Sc4Cu2ZnAl intermetallic (R-3m), (11-20) surface plane, 11.6 Å film by rev-vdW-DF2 → density of states within about 0.2 eV of the Fermi energy 0.960 states/eV per atom
Ta5Al3C (P-31m), In substituting for Al, 1 in 18 by GGA-PBEsol → substitution energy E_sub 1.16 eV
ZnGeH6 (R-3), Cu atom occupying a Zn lattice site (Cu_Zn), 1 in 4 by HSE → density of states within about 0.4 eV of the Fermi energy 0.056 states/eV per atom
indium gallium antimonide InGa3Sb4 (Pmm2), neutral Ga antisite on the Sb site (Ga_Sb) (next to 4 Ga), 32-atom cell, from the pure elements by SCAN+rVV10 (remark: doubtful: it includes the strain energy of another functional's geometry) → E_f 1.16 eV